Calculations on LiAgNb2N3F3 [C2] with DFT (PBEsol) (remark: doubtful) yield a mean clamped-ion dielectric constant of 9.024 and a mean long-wavelength refractive index of 3.004.
Calculations on a N atom occupying an O lattice site in AuInO2 [R-3m] (12.5% N substitution) with optB86b-vdW yield a DOS within ~0.4 eV of EF of 0.370 states/eV per atom.
With DFT-LDA, we obtain for Ge substituting for Ga in YGaAlN3 [Cm] (1 in 6) a length of lattice vector a of 5.741 Å, a unit cell dimension b of 10.17 Å, a c of 5.098 Å, an avg. dopant–NN distance (4 neighbors) of 1.858 Å and a volumetric strain based on volume per atom of -0.376 %.
With PBE+D3, we obtain for a sheet of Sr2CuO2I2 [I4/mmm] (1 layer) a work function φ of 5.97 eV.
Calculations on Al2In2PAs3 [Amm2] with DFT (PBEsol) yield a K0 of 67 GPa.
With DFT (PBEsol), we obtain for cementite-type Pd3P(010) (slab thickness = 3.7 Å) a specific surface energy of 1.58 J/m2.
Calculations on a (100)-oriented surface of guanajuatite (Bi2Se3) (slab thickness = 17.5 Å) with optB86b-vdW yield an IP of 5.51 eV.
Calculations on W2CoB2(100) [Immm] (slab thickness = 7.9 Å) with RPBE yield a DOS within ~0.2 eV of EF of 0.628 states/eV per atom.